Q: What does r2SCAN with a full core hole give for an O atom (of a hydroxyl; neighbours In at 2.12 Å (which has 5 O), In at 2.21 Å (6 O), Zn at 2.36 Å (5 O); H at 0.984 Å; 0.98 Å from the defect) at interstitial H (charge +1; as a hydroxyl; nearest metals Ga at 2.5 Å, In at 2.5 Å, In at 2.5 Å, Zn at 2.7 Å and In at 3.3 Å) in amorphous phase of In-Ga-Zn-O with 4:1:1 cation stoichiometry (1 eV broadening, energies calibrated against the measured ZnO peak) (remark: such values missed their lab check; a learned potential made the glass)?
A: The rising-edge energy at 0.25 Mb in the O K-edge absorption spectrum is 533.19 eV, the O K-edge XAS centroid (528–548 eV) is 539.36 eV, the position of the 1st of 4 absorption peaks at the O K edge is 534.8 eV, the energy position of oxygen K-edge XANES peak 2 of 4 is 536.7 eV, the energy of the 3rd of 4 peaks in the O K-edge XAS spectrum is 539.5 eV and the photon energy of the 4th of 4 absorption maxima at the oxygen K edge is 542.8 eV.

Task: estimate the RPBE-D3//r2SCAN+rVV10 result for HNMe2 adsorbed on a free monolayer of h-BN (adsorbed as the whole molecule, 0.74 per square nanometre) (remark: not checked against measurements).
Answer: electronic adsorption energy ΔE_ads, exothermic negative -0.28 eV

Task: estimate the HISS result for a hafnium-on-aluminum substitution in α-Al2O3 [R-3c, #167] (total magnetic moment 0 μB for q = -1 and 1 μB for q = -2) (remark: such values missed their lab check).
Answer: vertical defect-to-conduction-band transition energy, initial charge -2 2.20 eV and vertical emission energy for radiative capture of a hole by the defect in charge state -2 7.24 eV

Q: What does r2SCAN with HSE06 band edges give for a zinc-on-silicon substitution in sinoite (Si2ON2) (atoms exchanged with reservoirs of the pure elements) (remark: an unsure finite-size correction; not checked against measurements)?
A: The formation energy (E_F = E_g/2) is 4.46 eV and the favored charge state for the Fermi level at the gap center is -2 e.

Q: What does HSE06 on r2SCAN geometries give for an O atom (bonded to 2 In and 1 Ga; 2.73 Å from the defect) at interstitial H (charge +1; as a hydroxyl; nearest metals Ga at 2.4 Å, Zn at 2.6 Å, Ga at 3.2 Å, In at 3.2 Å and Ga at 3.4 Å) in low-density amorphous InGaZnO4 (4.75 g/cm³) (remark: such values missed their lab check; a learned potential made the glass; includes a lasting rearrangement of the glass)?
A: The ¹⁷O NMR quadrupolar coupling parameter C_Q is 5.51 MHz.

Q: What does r2SCAN+rVV10 give for one H2O molecule in a-SiBCN (8 at.% H, Si28B24N54C8H10 supercell) (most stable site in a single supercell, center 1.93 Å from the nearest unperturbed host atom, shortest guest–host distance d(H–N) = 1.58 Å, static) (remark: the glass is a bond-switching model; for the intact gas, which may also react with the glass)?
A: The 7th highest guest harmonic frequency in the frozen-host approximation is 510 1/cm, the 8th highest guest harmonic frequency in the frozen-host approximation is 350 1/cm and the 9th highest guest harmonic frequency in the frozen-host approximation is 210 1/cm.

Task: estimate the PBE0-D3(BJ) on r2SCAN+rVV10 geometries result for one Kr atom in glassy Si4O5N2 (most stable site in a single supercell, center 2.63 Å from the nearest unperturbed host atom, shortest guest–host distance d(Kr–O) = 2.85 Å) (remark: not checked against measurements; a learned potential made the glass).
Answer: energy of solution from the gas phase (negative if energetically favourable) 0.17 eV

Q: What does DFT (r2SCAN) give for F-decorated O vacancy near the interface of amorphous SiO2 on amorphous InGaZnO4 (interface model 2) (distance from interface 2 into the amorphous SiO2: 1.8 Å) (remark: one site in one model; not checked against measurements)?
A: The E_b(F) referenced to F interstitial 5.4 Å inside a-SiO2, bound > 0, E_F = E_V of a-InGaZnO4 is 2.87 eV, the F binding energy relative to interstitial F 5.4 Å into a-SiO2, positive if bound, E_F at midgap of a-InGaZnO4 is 3.62 eV and the E_B, positive when bound, relative to interstitial F 5.4 Å deep in amorphous SiO2, E_F = E_CBM of amorphous InGaZnO4 is 4.07 eV.

Task: estimate the r2SCAN+rVV10 result for H2O adsorbed on a full inhibitor layer of chlorotrimethylsilane (bound by SiMe3Cl + H* → SiC3H9* + HCl; 2.5 per nm²) on amorphous HfO2 with 6.7 OH per 100 Å² of surface (in-plane cell area 1.19 nm²) (remark: this method missed its lab check on layers' densities and losses; one patch of a glass that a learned potential made).
Answer: E_ads of the molecule (negative = bound) -1.01 eV

Task: estimate the HSE06 on r2SCAN+rVV10 geometries result for a 3-layer stack of GaS in AbbA BccB CbbC stacking (anion positions in capital letters, lowest atomic plane first) (remark: not checked against measurements).
Answer: V_2 − V_1 (mean electrostatic potential at each layer's atoms, layers numbered from the bottom) 0.1 mV and V_3 − V_2 (mean electrostatic potential at each layer's atoms, layers numbered from the bottom) -6.9 mV

Task: estimate the RPBE result for an isolated Ru adatom on Ta(110) whose top layer contains Sn at a fraction of 1/4 (remark: not checked against measurements; the added element's arrangement is assumed).
Answer: adatom–surface atom exchange barrier, E_ex 0.810 eV

Task: estimate the r2SCAN+rVV10 result for antipolar orthorhombic (Pbca) HfO2 with Ca on 3.12% of the cation sites, compensating vacancies on 1.56% of the O sites and uncompensated vacancies on 1.56% of the O sites (stress-free, one quasi-random Hf31CaO62 cell).
Answer: effective coordination number of Ca 6.0, mean bond length around Ca 2.296 angstrom, effective coordination number of Hf 6.6, mean bond length around Hf 2.129 angstrom, effective coordination number of O 3.4 and mean bond length around O 2.130 angstrom

Task: estimate the B2GP-PLYP-D3(BJ)//ωB97X-D3(BJ) result for the gas-phase dissociative electron attachment e⁻ + GaMe(NH2) → GaMe + NH2⁻ (remark: not checked against measurements).
Answer: thermodynamic threshold energy at 0 K 1.49 eV

Q: What does ωB97M-V//r2SCAN+rVV10 give for HfCp(NMe2)3 adsorbed on α-cristobalite SiO2(101) with 4.9 Si-CH3 per nm² (adsorbed as the whole molecule, 0.61 per square nanometre) (remark: not checked against measurements)?
A: The electronic adsorption energy ΔE_ads, exothermic negative is -0.74 eV.

Q: What does RPBE//rev-vdW-DF2 give for BH adsorbed on Ru(10-15) (remark: the same calculation in rev-vdW-DF2 missed its lab check)?
A: The formation energy ΔE_f with respect to gaseous BH3 and H2 is -1.87 eV.

Q: What does hybrid DFT (HSE06) give for an O vacancy with 2 La in place of 2 Hf beside it near the interface of monoclinic HfO2(001) on amorphous SiO2 (z = 0.7 Å into m-HfO2, with z = 0 at interface 1) (remark: one site in one model)?
A: The net magnetic moment (spin only) in charge state +2 is 0.00 Bohr magnetons.